Computed values

[r2SCAN+rVV10] Rh(111) under a methylated silica monolayer that faces it with 2 metal-bound oxygens and 2 hydroxyl groups per Si8O12 cell, a model of a low-k dielectric (remark: an idealized interface): shortest Rh···H contact = 2.57 angstrom, shortest Rh···O contact = 2.06 angstrom, shortest Rh···Si contact = 3.45 angstrom, work function including the monolayer's own dipole = 3.93 eV, Bader charge of the monolayer per cell = -1.24 e